- one Cl atom replacing one O atom in amorphous In-Ga-Zn oxide (In:Ga:Zn atomic ratio 1:4:1), O site originally coordinated by Ga (1.82 Å), Zn (1.96 Å) and In (2.08 Å): r²SCAN (remark: a learned potential made the glass; not checked against measurements; one site in one model) Fermi level, counted upwards from the conduction band minimum, at which the ion takes two electrons and parts into a neutral O vacancy and a distant ion (charge +1) 0.40 eV
- substitutional F at the O site in low-density amorphous InGaZnO4 (ρ = 5.24 g/cm³), O site originally coordinated by Ga (1.91 Å), Zn (1.95 Å) and In (2.17 Å): DD-PBE0 (remark: a learned potential made the glass; not checked against measurements; one site in one model) Fermi level, counted upwards from the conduction band minimum, at which the ion takes two electrons and parts into a neutral O vacancy and a distant ion (charge +1) -0.24 eV
- one Cl atom replacing one O atom in amorphous In-Ga-Zn oxide (In:Ga:Zn atomic ratio 2:1:1), O site originally coordinated by Ga (1.84 Å), Zn (1.86 Å) and In (2.14 Å): HSE06 (relaxed in HSE06) (remark: a learned potential made the glass; not checked against measurements; one site in one model; includes a lasting rearrangement of the glass) Fermi level, counted upwards from the conduction band minimum, at which the ion takes two electrons and parts into a neutral O vacancy and a distant ion (charge +1) 0.65 eV
- F-doped amorphous Ga-Zn-O (one F_O, Ga:Zn = 1:1), O site originally coordinated by Ga (1.80 Å) and two Zn (1.85 and 1.96 Å): HSE06 (relaxed in HSE06) (remark: a learned potential made the glass; not checked against measurements; one site in one model; includes a lasting rearrangement of the glass) Fermi level, counted upwards from the conduction band minimum, at which the ion takes two electrons and parts into a neutral O vacancy and a distant ion (charge +1) -0.30 eV
- one F atom replacing one O atom in amorphous In-Ga-Zn oxide (In:Ga:Zn atomic ratio 1:2:1), site: O, original neighbors: Ga 1.95 Å, Ga 1.98 Å, Zn 2.03 Å, In 2.16 Å: HISS (remark: a learned potential made the glass; not checked against measurements; one site in one model) Fermi level, counted upwards from the conduction band minimum, at which the ion takes two electrons and parts into a neutral O vacancy and a distant ion (charge +1) 0.39 eV
- Cl on O's site in amorphous In-Ga-Zn oxide (In:Ga:Zn = 1:3:6), at an O site originally bonded to Ga at 1.82 Å, Ga at 1.83 Å, Zn at 1.98 Å: DD-PBE0 (remark: a learned potential made the glass; not checked against measurements; one site in one model; includes a lasting rearrangement of the glass) Fermi level, counted upwards from the conduction band minimum, at which the ion takes two electrons and parts into a neutral O vacancy and a distant ion (charge +1) -0.52 eV
- one F atom replacing one O atom in amorphous In-Ga-Zn oxide (In:Ga:Zn atomic ratio 4:2:3), O site, d(In–O) = 2.07, 2.10, 2.17 Å in the defect-free cell: HSE06 (remark: a learned potential made the glass; not checked against measurements; one site in one model) Fermi level, counted upwards from the conduction band minimum, at which the ion takes two electrons and parts into a neutral O vacancy and a distant ion (charge +1) 0.65 eV
- one F atom replacing one O atom in amorphous In-Ga-Zn oxide (In:Ga:Zn atomic ratio 3:1:1), O site originally coordinated by four In atoms at 2.10, 2.18, 2.23 and 2.40 Å: DD-PBE0 (remark: a learned potential made the glass; not checked against measurements; one site in one model; includes a lasting rearrangement of the glass) Fermi level, counted upwards from the conduction band minimum, at which the ion takes two electrons and parts into a neutral O vacancy and a distant ion (charge +1) 0.61 eV
- Cl-doped amorphous In-Ga-O (one Cl_O, In:Ga = 1:2), O site, d(Ga–O) = 1.87, 1.88, 2.04 Å in the defect-free cell: HSE06 (relaxed in HSE06) (remark: a learned potential made the glass; not checked against measurements; one site in one model) Fermi level, counted upwards from the conduction band minimum, at which the ion takes two electrons and parts into a neutral O vacancy and a distant ion (charge +1) 0.55 eV
- F on O's site in amorphous In-Zn oxide (In:Zn = 1:3), at an O site originally bonded to Zn at 2.02 Å, In at 2.11 Å, In at 2.11 Å, In at 2.45 Å: HSE06 (remark: a learned potential made the glass; not checked against measurements; one site in one model) Fermi level, counted upwards from the conduction band minimum, at which the ion takes two electrons and parts into a neutral O vacancy and a distant ion (charge +1) 1.01 eV
- fluorine incorporated in place of oxygen in the amorphous In2O3 network, O site originally coordinated by four In atoms at 2.15, 2.17, 2.20 and 2.33 Å: DD-PBE0 (remark: a learned potential made the glass; not checked against measurements; one site in one model) Fermi level, counted upwards from the conduction band minimum, at which the ion takes two electrons and parts into a neutral O vacancy and a distant ion (charge +1) 0.63 eV
- F-doped amorphous Ga-Zn-O (one F_O, Ga:Zn = 1:2), original O-site coordination: 1 Ga + 3 Zn at 1.85, 1.97, 2.02 and 2.12 Å, respectively: HISS (remark: a learned potential made the glass; not checked against measurements; one site in one model) Fermi level, counted upwards from the conduction band minimum, at which the ion takes two electrons and parts into a neutral O vacancy and a distant ion (charge +1) -0.06 eV
- F-doped amorphous Ga-Zn-O (one F_O, Ga:Zn = 2:1), at an O site with original Ga–O bonds of 1.85 and 2.03 Å and Zn–O bonds of 2.12 and 2.15 Å: HISS (remark: a learned potential made the glass; not checked against measurements; one site in one model) Fermi level, counted upwards from the conduction band minimum, at which the ion takes two electrons and parts into a neutral O vacancy and a distant ion (charge +1) 0.06 eV
- F on O's site in amorphous In-Ga-Zn oxide (In:Ga:Zn = 2:1:3), at an O site originally bonded to Zn at 1.98 Å, Zn at 2.02 Å, In at 2.07 Å, In at 2.23 Å: HSE06 (relaxed in HSE06) (remark: a learned potential made the glass; not checked against measurements; one site in one model) Fermi level, counted upwards from the conduction band minimum, at which the ion takes two electrons and parts into a neutral O vacancy and a distant ion (charge +1) 0.31 eV
- F-doped amorphous In-Zn-O (one F_O, In:Zn = 1:2), at an O site with original Zn–O bonds of 1.95 and 2.03 Å and In–O bonds of 2.12 and 2.51 Å: DD-PBE0 (remark: a learned potential made the glass; not checked against measurements; one site in one model) Fermi level, counted upwards from the conduction band minimum, at which the ion takes two electrons and parts into a neutral O vacancy and a distant ion (charge +1) 0.32 eV
- one F atom replacing one O atom in amorphous In-Ga-Zn oxide (In:Ga:Zn atomic ratio 1:1:2), O site originally coordinated by Ga (1.82 Å) and two Zn (1.96 and 1.97 Å): HSE06 (remark: a learned potential made the glass; not checked against measurements; one site in one model) Fermi level, counted upwards from the conduction band minimum, at which the ion takes two electrons and parts into a neutral O vacancy and a distant ion (charge +1) 0.47 eV